We ran DFT-r2SCAN on Ca₃P₁₄ (P2₁/c) and found that its second-order elastic constant C46 is 7.9 GPa.

When C₁₀H₁₂Br₄N₂Pb (C2/m) is calculated with r²SCAN+rVV10, the second-order elastic constant C11 is 30.6 GPa, the second-order elastic constant C12 is 13.6 GPa, the second-order elastic constant C13 is 18.6 GPa, the second-order elastic constant C22 is 28.5 GPa, the second-order elastic constant C23 is 12.2 GPa and the second-order elastic constant C33 is 36.9 GPa.

We ran DFT-r2SCAN on AgMg₂WO₆ (P1) and found that its second-order elastic constant C24 is 23.9 GPa, its second-order elastic constant C25 is 5.3 GPa, its second-order elastic constant C26 is -4.3 GPa, its second-order elastic constant C34 is 11.1 GPa, its second-order elastic constant C35 is -6.6 GPa and its second-order elastic constant C36 is 1.9 GPa.

We ran DFT-r2SCAN on HfNbAg (P4/nmm) and found that its second-order elastic constant C11 is 201 GPa, its second-order elastic constant C12 is 103 GPa, its second-order elastic constant C13 is 110 GPa, its second-order elastic constant C33 is 193 GPa, its second-order elastic constant C44 is 57.2 GPa and its second-order elastic constant C66 is 67.5 GPa.

When Ag₂Ga₇ (P3̄1m) is calculated with DFT-r2SCAN, the second-order elastic constant C11 is 60.1 GPa, the second-order elastic constant C12 is 60.6 GPa, the second-order elastic constant C13 is 76.8 GPa, the second-order elastic constant C33 is 84.1 GPa, the second-order elastic constant C44 is 17.2 GPa and the second-order elastic constant C15 is 0.0 GPa.

When CrSeS (P3̄m1) is calculated with r²SCAN+rVV10, the second-order elastic constant C11 is 138 GPa, the second-order elastic constant C12 is 37.2 GPa, the second-order elastic constant C13 is 12.5 GPa, the second-order elastic constant C33 is 36.0 GPa, the second-order elastic constant C44 is 7.3 GPa and the second-order elastic constant C14 is -0.7 GPa.

When C18H26K2N2O4S4 (P-1) is calculated with r²SCAN+rVV10, the second-order elastic constant C24 is -2.5 GPa, the second-order elastic constant C25 is 1.9 GPa, the second-order elastic constant C26 is -2.4 GPa, the second-order elastic constant C34 is 0.3 GPa, the second-order elastic constant C35 is 0.9 GPa and the second-order elastic constant C36 is 0.7 GPa.

When MnGe₂F₆ (C2/c) is calculated with r²SCAN+U+rVV10 (remark: elastically unstable), the second-order elastic constant C11 is 40.5 GPa, the second-order elastic constant C12 is -2.2 GPa, the second-order elastic constant C13 is -2.1 GPa, the second-order elastic constant C22 is 20.7 GPa, the second-order elastic constant C23 is 9.7 GPa and the second-order elastic constant C33 is 22.0 GPa.

When Y8CO4N3 (R-3m) is calculated with DFT-r2SCAN, the second-order elastic constant C11 is 310 GPa, the second-order elastic constant C12 is 82.3 GPa, the second-order elastic constant C13 is 89.7 GPa, the second-order elastic constant C33 is 281 GPa, the second-order elastic constant C44 is 113 GPa and the second-order elastic constant C14 is -7.4 GPa.

When Fe₁₃Pt₃ (Amm2) is calculated with DFT-r2SCAN, the second-order elastic constant C11 is 237 GPa, the second-order elastic constant C12 is 175 GPa, the second-order elastic constant C13 is 171 GPa, the second-order elastic constant C22 is 308 GPa, the second-order elastic constant C23 is 90.5 GPa and the second-order elastic constant C33 is 315 GPa.

We ran r²SCAN+U on PbV₆O₁₁ (Cc) and found that its second-order elastic constant C46 is 5.8 GPa.

When AgHgPO₄ (Fdd2) is calculated with DFT-r2SCAN, the second-order elastic constant C11 is 92.0 GPa, the second-order elastic constant C12 is 115 GPa, the second-order elastic constant C13 is 56.6 GPa, the second-order elastic constant C22 is 238 GPa, the second-order elastic constant C23 is 90.3 GPa and the second-order elastic constant C33 is 55.0 GPa.

We ran DFT-r2SCAN on TaVFe₂Sb₂ (Pm) and found that its second-order elastic constant C44 is 56.7 GPa, its second-order elastic constant C55 is 59.2 GPa, its second-order elastic constant C66 is 109 GPa, its second-order elastic constant C15 is 0.4 GPa, its second-order elastic constant C25 is -1.3 GPa and its second-order elastic constant C35 is -1.0 GPa.

We ran r²SCAN+rVV10 on LaSnSb₂ (C222₁) (remark: elastically unstable) and found that its second-order elastic constant C11 is 85.7 GPa, its second-order elastic constant C12 is 43.5 GPa, its second-order elastic constant C13 is 44.1 GPa, its second-order elastic constant C22 is 68.4 GPa, its second-order elastic constant C23 is 46.2 GPa and its second-order elastic constant C33 is 75.8 GPa.

When Nb₁₀Ge₇ (P3̄1m) is calculated with DFT-r2SCAN, the second-order elastic constant C11 is 337 GPa, the second-order elastic constant C12 is 123 GPa, the second-order elastic constant C13 is 105 GPa, the second-order elastic constant C33 is 333 GPa, the second-order elastic constant C44 is 80.2 GPa and the second-order elastic constant C15 is 13.5 GPa.

We ran DFT-r2SCAN on Ta₆PtSb (Pm3̄) and found that its second-order elastic constant C11 is 393 GPa, its second-order elastic constant C12 is 127 GPa and its second-order elastic constant C44 is 51.9 GPa.

When Ba₈IrPdPt₂ (Cmmm) is calculated with DFT-r2SCAN, the second-order elastic constant C44 is 10.6 GPa, the second-order elastic constant C55 is 11.4 GPa and the second-order elastic constant C66 is 9.0 GPa.

When InTaVO₆ (C2/c) is calculated with r²SCAN+U, the second-order elastic constant C44 is 61.4 GPa, the second-order elastic constant C55 is 83.5 GPa, the second-order elastic constant C66 is 105 GPa, the second-order elastic constant C15 is -8.2 GPa, the second-order elastic constant C25 is 2.4 GPa and the second-order elastic constant C35 is 0.9 GPa.

We ran r²SCAN+rVV10 on Ba4Ir (Cmmm) and found that its second-order elastic constant C11 is 10.8 GPa, its second-order elastic constant C12 is 10.4 GPa, its second-order elastic constant C13 is 8.4 GPa, its second-order elastic constant C22 is 14.3 GPa, its second-order elastic constant C23 is 7.6 GPa and its second-order elastic constant C33 is 29.3 GPa.

When BaAgF₅ (P1̄) is calculated with DFT-r2SCAN, the second-order elastic constant C11 is 55.2 GPa, the second-order elastic constant C12 is 31.7 GPa, the second-order elastic constant C13 is 23.1 GPa, the second-order elastic constant C22 is 44.4 GPa, the second-order elastic constant C23 is 31.6 GPa and the second-order elastic constant C33 is 79.6 GPa.

We ran DFT-r2SCAN on Cu₂Ti₅S₁₀ (P1̄) and found that its second-order elastic constant C44 is 45.2 GPa, its second-order elastic constant C55 is 52.5 GPa, its second-order elastic constant C66 is 33.6 GPa, its second-order elastic constant C14 is 4.8 GPa, its second-order elastic constant C15 is 2.7 GPa and its second-order elastic constant C16 is -5.1 GPa.

We ran r²SCAN+rVV10 on C₁₂H₂₆N₈O₁₀Pt (P1̄) and found that its second-order elastic constant C44 is 5.3 GPa, its second-order elastic constant C55 is 9.9 GPa, its second-order elastic constant C66 is 14.8 GPa, its second-order elastic constant C14 is 0.2 GPa, its second-order elastic constant C15 is 2.5 GPa and its second-order elastic constant C16 is -10.3 GPa.

We ran DFT-r2SCAN on BaMg5Si3 (Cmcm) and found that its second-order elastic constant C11 is 110 GPa, its second-order elastic constant C12 is 6.6 GPa, its second-order elastic constant C13 is 35.8 GPa, its second-order elastic constant C22 is 118 GPa, its second-order elastic constant C23 is 24.6 GPa and its second-order elastic constant C33 is 88.7 GPa.

We ran DFT-r2SCAN on Zn₄GaAl₄ (I4/mmm) and found that its second-order elastic constant C11 is 111 GPa, its second-order elastic constant C12 is 79.2 GPa, its second-order elastic constant C13 is 65.7 GPa, its second-order elastic constant C33 is 123 GPa, its second-order elastic constant C44 is 14.8 GPa and its second-order elastic constant C66 is 31.8 GPa.